{"formula": "orthorhombic ordered Li2Sr0.5Ca0.5Nb2O7", "sg": "Amm2, no. 38", "xc": "PBEsol", "remark": "doubtful: the cell and its end members may not have kept one structure", "mixing energy relative to Li2SrNb2O7 and Li2CaNb2O7 in the Cmcm structure [meV per atom]": 2.532}